Calculated properties

With r²SCAN+rVV10, we obtain for Li$_{3}$CeTe$_{3}$ [R$\bar{3}$, No. 148] an energy above hull of 26 meV/atom, a cohesive energy of 3.74 eV/atom, a density of 4.45 g/cm³ and a formation energy with spin-orbit coupling of -1.345 eV/atom.
Calculations on YNbB$_{4}$ [Immm, No. 71] with DFT-r2SCAN yield a colour CIELAB (L*) of 77, a colour CIELAB (a*) of -2, a colour CIELAB (b*) of 6 and a colour CIELAB (C*) of 6.
Calculations on Pd$_{8}$PtAl$_{2}$ [C2/m, No. 12] with DFT-r2SCAN yield an interband ε2 (3 eV) of 12 and an interband ε2 (5 eV) of 5.0.
Calculations on Tl$_{2}$Cu$_{3}$CrF$_{12}$ [C2/m, No. 12] with r²SCAN+U yield a magnetisation of 0.044 T and a spin polarisation at Fermi level of 100 %.
With DFT-r2SCAN, we obtain for Sc$_{2}$MnFeSi$_{2}$C [Cm, No. 8] an electrons per atom (filled shells, Si 3p) of 3.2, a band centre from the Fermi level (filled shells, Si 3p) of -3.49 eV, an electrons per atom (filled shells, C 2p) of 3.4 and a band centre from the Fermi level (filled shells, C 2p) of -3.77 eV.
With DFT-r2SCAN, we obtain for Ni$_{3}$PdAl$_{4}$ [P4/mmm, No. 123] a resistivity times mean free path along worst axis of 8.74 ×10⁻¹⁶ Ω m².
Calculations on Pd2IrTe4 [C2/m] with DFT-r2SCAN yield a resistivity times mean free path along worst axis of 27.2 ×10⁻¹⁶ Ω m².
With r²SCAN+U shifted to the HSE06 gap, we obtain for NaCoRuCl$_{6}$ [C2, No. 5] a refractive index at long wavelengths of 1.93, an electronic permittivity of 3.74, a refractive index at 589 nm of 2.15, a birefringence at long wavelengths of 0.112, a birefringence at 589 nm of 0.275 and an onset of direct absorption at 1 per μm of 2.08 eV.
Calculations on InTaSe4 [C2/m] with r²SCAN+rVV10 yield a states at Fermi level with spin-orbit coupling of 0.04 per eV per atom.
With r²SCAN+rVV10, we obtain for C15H8N2OS [P21] a volume of 11 Å³ per atom.
With r²SCAN+rVV10, we obtain for CeSI (cerium sulfide iodide) [Pbca, No. 61] a site moments (Ce) of 0.99 μB.
With r²SCAN+U, we obtain for HgCrAsO$_{6}$ [P312, No. 149] a computed whole band gap of the insulating spin of 1.55 eV.